Calculated properties

AlInBa₂O₅ in Imma, No. 74 by r2SCAN → heat of formation -2.81 eV atom⁻¹
BaB₂ZrS₃O₃ in P1, No. 1 by N12 → conduction-band effective mass 2.54 m_e
ordered BCl₁.₅I₁.₅ in P6̄, No. 174, at p = 1 GPa by DD-PBE0 → computed band gap E_g 4.74 eV
AgCa in Cmcm, No. 63 by MACE-MPA-0 (machine-learned potential) (remark: without LO-TO splitting) → ω_max(Γ) 150 1/cm